Calculated properties

With harmonic transition-state theory on RPBE//rev-vdW-DF2, we obtain for the bond-breaking step that turns adsorbed Rh(C2H5)F5 into adsorbed Rh(C2H4)F5 plus hydrogen adatom on Al/Rh-terminated RhAl(110) (remark: only an estimate, as no saddle converged; a reactant or product has no intact minimum) a common logarithm of the rate constant of the back reaction in s⁻¹ per site, at 300 °C and unit coverages of 1.6. Calculations on the etch step (*O)2SiF2 + HCl(g) → (*O)SiClF2 + *OH (HCl breaking the Si-O back bond) on α-quartz SiO2(0001) at a coverage of 9.7 F nm⁻² (1.44 nm² cell) with HSE06-D3(BJ)//r²SCAN+rVV10 with a CCSD(T) cluster correction (remark: r2SCAN+rVV10 missed its lab check on barriers) yield an energy barrier from the adsorbed reactants to the transition state of 1.72 eV, a transition-state energy relative to the separated reactants of 1.54 eV, a back-reaction barrier of 0.83 eV and an effective barrier (largest energy rise from an earlier to a later state along the pathway) of 1.72 eV. With optB88-vdW//rev-vdW-DF2, we obtain for the reaction AlH2(CH2CHCH2)* → AlH2* + CH2CHCH2* on Al/Ir-terminated IrAl(110) (remark: this method puts whole depositions too far uphill; a bond is so stretched that an adsorbate may be little more than its pieces) a ΔE of reaction with adsorbates at infinite separation of -0.29 eV. With HSE06 ΔSCF on r²SCAN+rVV10 geometries, we obtain for a C atom (bonded to 2 H, N and C) of intact adsorbed BuNH2 on hydroxylated monoclinic HfO2 (-111) facet with 2.3 terminal OH and 2.3 μ-OH groups per nm² (coverage 0.76 per nm²) (remark: not checked against measurements) a core-level C 1s binding-energy shift (relative to C bonded to 2 H, N and C in gaseous BuNH2) of -0.19 eV. With r²SCAN+rVV10, we obtain for the reaction Si-O + HF → Si-F + H-O of one molecule with one Si-O bond in amorphous Si2N2O (at one 1.68 Å bond picked for a low product, with the attacked Si bonded to 3 O and 1 N, and the leaving O to 2 Si at an angle of 89° to the bond, before the molecule comes) (remark: a learned potential made the glass) an atoms-in-molecules (AIM) charge on the Si undergoing attack of 3.18 e and a Bader charge of the leaving oxygen of -1.63 e. With harmonic transition-state theory on r²SCAN+rVV10//rev-vdW-DF2, we obtain for the reaction COOH* → CO2* + H* on Ru/Si-terminated CsCl-type RuSi(110) (remark: the same calculation in rev-vdW-DF2 missed its lab check on barriers) a log10 of the forward rate constant in s⁻¹ at 200 °C of 1.7, a log10 of the forward rate constant in s⁻¹ at 300 °C of 3.7, a log10 of the forward rate constant in s⁻¹ at 400 °C of 5.1 and a common logarithm of the rate constant of the back reaction in s⁻¹ per site, at 300 °C and unit coverages of 0.5. With r²SCAN+rVV10, we obtain for wurtzite ZnO ((0001) film at +3% biaxial strain) (remark: this method missed its lab check) an ordinary component of the high-frequency dielectric tensor, E ⊥ c of 4.46 and an optical dielectric constant along the c-axis of 4.41. With r²SCAN+rVV10//rev-vdW-DF2, we obtain for RuO(acac)* → RuO* + acac* on Ru(0001) (acac: acetylacetonate) (remark: this method puts whole depositions too far uphill) a ΔE of reaction with adsorbates at infinite separation of 0.16 eV. Calculations on Al-terminated CsCl-type RuAl(100) roughened by a half-monolayer strip of its own atoms between two straight steps (steps about 14.9 Å apart, 89 Å² surface cell) with LAK + Boltzmann transport (remark: the same calculation in r2SCAN missed its lab check on pure metals) yield a degree of diffuse electron scattering, 1 - p (0 when purely specular) of 0.255, a surface-scattering contribution to the resistivity–thickness product per surface, thick-film limit, averaged over current directions of 2.10 μΩ cm nm, a product of film thickness and extra resistivity from each surface of a thick film, in the [010] direction along the step edges of 0.55 μΩ cm nm and a product of film thickness and extra resistivity from each surface of a thick film, in the [001] direction across the step edges of 3.61 μΩ cm nm. Calculations on P on O's site in α-Al2O3 (space group R-3c) (neutral, 1 unpaired electron, 1e20 defects/cm³, averaged over directions) with HSE06 (partly with r²SCAN force constants) + T-matrix and Boltzmann transport (remark: the same calculation in r2SCAN missed its lab check; leaves out scattering by the defect's spin or reorientation) yield a κ_lat at room temperature with the defects modeled as pure mass disorder of 36.4 W m⁻¹ K⁻¹ and a lattice thermal conductivity at room temperature with defect scattering from force-constant changes only of 28.5 W m⁻¹ K⁻¹. With r²SCAN+rVV10, we obtain for one Ne atom in amorphous sp²-bonded BN (at one cell's bottleneck, in a ring of 7 B and 7 N atoms, centred 2.01 Å from the nearest atom of the undisturbed glass, closest contact Ne to N 2.27 Å, at the transition state) (remark: the glass is a bond-switching model) a harmonic wavenumber ν̃ of the highest-frequency guest mode in a rigid glass matrix of 440 cm^-1 and a 2nd highest harmonic vibrational wavenumber of the guest in the rigid glass of 250 cm^-1. With r²SCAN+rVV10, we obtain for the reaction Si-N + H2 → Si-H + H-N of one molecule with one Si-N bond in silicon-rich hydrogenated amorphous silicon nitride (SiN:H) with 13% H (modelled as Si52N56H16) (lowest found in a search over such bonds) (remark: barely checked against measurements; the glass is a bond-switching model; probably about 0.2 eV too low, to judge by coupled cluster on molecules) an E(TS) − E(free molecule) − E(empty glass) of 1.21 eV.